Ba1 I1 Pb1 in R-3m, #166
functional: vdW-DF3-opt2
calculated bandgap: 0.00 eV

C3 Hf2 In3 O2 Sc7 Sr2 in P4mm, #99
functional: r²SCAN
calculated bandgap: 0.00 eV

Cu2 O9 V4 in C2/c, #15
functional: r2SCAN+U
bulk modulus B: 120 GPa

ordered CuAlSe0.5S1.5 in C2, #5
functional: DD-r2SCANH with spin-orbit coupling
excess of the smallest direct bandgap over the fundamental bandgap at the DD-r2SCANH level: 0.00 eV